Calculated properties

With VASP (PBE, half hole), we obtain for the H3C–Si–Si(O)–CH3 dimer structure (applied strain: −0.5%) a ΔEB(Si 2p) of the right atom of 0.64 eV.
With VASP (PBE, half hole), we obtain for F–Si(O)–Si–Br dimers at +2% strain a ΔEB(Si 2p) of the right atom of 0.48 eV.
With VASP (PBE, initial state), we obtain for H2N–Si(NH)–NH–Si–NH2 dimers at −1% strain a ΔEB(Si 2p) of the right atom of 0.58 eV.
With VASP (PBE, initial state), we obtain for the H3C–Si(μ-NH)Si–H surface dimer (strain ε = +2%) a ΔEB(Si 2p) of the right atom of 0.20 eV.
With r2SCAN ΔSCF with a full core hole, we obtain for a dimerized surface with H–Si–CH2–Si–Cl units a ΔEB(Si 2p) of the right atom of 1.21 eV.
With VASP (PBE, initial state), we obtain for H3C–Si–O–Si(NH)–CH3 dimers a ΔEB(Si 2p) of the right atom of 0.36 eV.
With r2SCAN ΔSCF with a full core hole, we obtain for the NC-Si-Si-H surface dimer (ε = +1.5%) a ΔEB(Si 2p) of the right atom of 0.15 eV.
With VASP (PBE, initial state), we obtain for the HO–Si(μ-CH2)Si–Cl surface dimer (strain ε = −1%) a ΔEB(Si 2p) of the right atom of 0.88 eV.
Calculations on the F–Si–Si–Br surface dimer under −1.5% strain with VASP (PBE, half hole) yield a ΔEB(Si 2p) of the right atom of 0.69 eV.
Calculations on H2N–Si–NH–Si–Cl dimers with Quantum ESPRESSO (PBE, equivalent core) yield a ΔEB(Si 2p) of the right atom of 1.28 eV.
Calculations on a surface of NC–Si–Si–CH3 dimers strained by −2% with VASP (PBE, half hole) yield a ΔEB(Si 2p) of the right atom of 0.35 eV.
With Quantum ESPRESSO (PBE, equivalent core), we obtain for H3C–Si(O)(O)–O–Si–H dimers at +1% strain a ΔEB(Si 2p) of the right atom of 1.34 eV.
Calculations on the H–Si–O–Si–Cl dimer structure with VASP (PBE, initial state) yield a ΔEB(Si 2p) of the right atom of 1.06 eV.
Calculations on H–Si–Si–CH3 dimers with Quantum ESPRESSO (PBE, equivalent core) yield a ΔEB(Si 2p) of the right atom of 0.37 eV.
With VASP (PBE, half hole), we obtain for H2N–Si–NH–Si(O)–CH3 dimers a ΔEB(Si 2p) of the right atom of 1.45 eV.
Calculations on the NC–Si–CH2–Si–NH2 surface dimer under −1% strain with r2SCAN ΔSCF with a full core hole yield a ΔEB(Si 2p) of the right atom of 0.58 eV.
Calculations on Cl–Si(O)–NH–Si–SH dimers (ε = +1.2%) with r2SCAN ΔSCF with a full core hole yield a ΔEB(Si 2p) of the right atom of 1.10 eV.
Calculations on the HS–Si(O)(O)–CH2–Si–F dimer on a surface strained by −1% with Quantum ESPRESSO (PBE, equivalent core) yield a ΔEB(Si 2p) of the right atom of 1.47 eV.
Calculations on HO–Si–Si–Br dimers with VASP (PBE, half hole) yield a ΔEB(Si 2p) of the right atom of 0.69 eV.
With VASP (PBE, half hole), we obtain for the NC–Si(μ-NH)Si–H dimer unit a ΔEB(Si 2p) of the right atom of 0.62 eV.
With VASP (PBE, half hole), we obtain for the H–Si–O–Si–Br dimer structure under +1% strain a ΔEB(Si 2p) of the right atom of 1.64 eV.
With Quantum ESPRESSO (PBE, equivalent core), we obtain for a dimerized surface with F–Si–NH–Si–Cl units a ΔEB(Si 2p) of the right atom of 1.36 eV.
Calculations on the oxygen-bridged dimer F-Si(O)-O-Si-NH2 strained by +2% with Quantum ESPRESSO (PBE, equivalent core) yield a ΔEB(Si 2p) of the right atom of 1.48 eV.
With VASP (PBE, half hole), we obtain for the dimerized Cl–Si(O)–Si–SH surface a ΔEB(Si 2p) of the right atom of 0.39 eV.